Computed values

compound & space group & case & theory & remark & result \\
\hline
Ba2H3Br & P-3m1, no. 164 & [11-20], [1-100] shear strain component = +4.5% & r²SCAN+D4 & - & calculated bandgap 2.64 eV \\
Pd3PtW2 & Pmm2, no. 25 & - & MGGAC & - & calculated bandgap 0.00 eV \\
L10 NiPd & P4/mmm & - & DFT (PBEsol) & - & polycrystalline longitudinal sound velocity 5.404 km/s; shear sound speed (polycrystalline) 2.736 km/s; elastic-constant Debye temperature TD 392.5 K \\
HfCdN2 & I-42d, no. 122 & - & LAK & - & CBM effective mass 0.48 m_e \\
SrHfNiAs2 & I-4m2 & - & vdW-DF-cx & - & lowest zone-center optical phonon frequency (negative if imaginary) 81.88 1/cm \\
AlPS2Te2 & P1, no. 1 & - & PET-OMAD-S (machine-learned potential) & - & formation energy from the elements -0.28 eV atom⁻¹ \\
Ga4InAs5 & Imm2, no. 44 & - & DFT (r2SCAN) & - & mh* (harmonic average over directions) 0.105 m_e \\
In3SbTe2 & Immm & at 2 GPa & DFT (r2SCAN) & - & lowest zone-center optical phonon frequency (negative if imaginary) 49.99 1/cm \\
Heusler Fe2MnSi & - & [110], [001] shear strain component = +2.4% & v2-sregTM & - & density of electronic states g(E) within roughly 0.2 eV on either side of the Fermi level 0.977 states/eV per atom; average electron speed at the Fermi level 1.321 10⁵ m/s; spin polarisation of the electronic states near the Fermi level 99.11 %; maximum atom-resolved spin moment 2.425 μ_B \\
downeyite (selenium dioxide) & - & [110], [001] shear strain component = +0.75% & HSE06+D3(BJ) & without LO-TO splitting & highest phonon wavenumber at q = 0 (without LO–TO splitting) 972 1/cm \\
Al3InAs2SbP & Pm, no. 6 & - & HISS & doubtful & CBM effective mass 0.21 m_e \\
Zn3CdSeTe3 & Amm2, no. 38 & - & DFT (PBEsol) & without LO-TO splitting & highest phonon wavenumber at q = 0 (without LO–TO splitting) 196 1/cm \\
Al7P4As2Sb & R3m, no. 160 & - & DFT (PBEsol) & - & elastic tensor component C44 34.58 GPa; polycrystalline Poisson's ratio ν (Hill average) 0.281; HV (empirical estimate) 5.842 GPa; polycrystalline longitudinal sound velocity 6.381 km/s; shear sound speed (polycrystalline) 3.523 km/s; elastic-constant Debye temperature TD 415.6 K \\
MoRh & P4/mmm & - & DFT (r2SCAN) & - & lowest zone-center optical phonon frequency (negative if imaginary) 145.9 1/cm; phonon-limited basal-plane resistivity at 300 K 6.896 uOhm cm; c-axis ρe-ph at 300 K 6.452 uOhm cm; electron-phonon coupling constant λ 0.363; 300 K electron mean free path 13.12 nm \\
magnesium hexafluorosilicate & Fm-3m, no. 225 & - & DFT (PBEsol) & - & cell volume per atom 12.4 Å^3/atom \\
GaSc2Y3N6 & Cmmm, no. 65 & - & B3PW91 & - & calculated bandgap 1.75 eV \\